r²SCAN predicts that RbSe3Br (R3m) has a formation energy of -0.48 eV/atom.
GGA-PBEsol gives Sc2InGaN4 (Amm2) a formation energy of -0.93 eV/atom.